Simulation summary

Cs2In2As2S, (110) film, about 12 Å thick (on the ordered crystal's own axes), with K for the outermost Cs by GGA-PBEsol -> IP 3.77 eV
LiInSe2 (space group R-3m), (10-10) surface, 5.6 Å film by r²SCAN -> IP 4.99 eV
CaMg2S3(010) surface (space group Immm), 10.8 Å film by GGA-PBEsol -> IP 5.24 eV
Zr3S5Te (space group P31m), two-dimensional crystal, 2 layers by HSE06+D3 -> IP 6.45 eV
RbNaS(100) surface (space group P4/nmm), 7.0 Å film by sX-LDA -> IP 4.16 eV
KCd2Zn2As3(11-20) surface (space group R-3m), 6.3 Å film by HSE -> IP 4.67 eV
CdHg4S5 (space group Cm), (010) surface, 6.2 Å film by LDA -> IP 5.81 eV
LaYbO3 (space group Pnma), (100) surface, 12.0 Å film by N12 (remark: 4f levels left out) -> IP 5.04 eV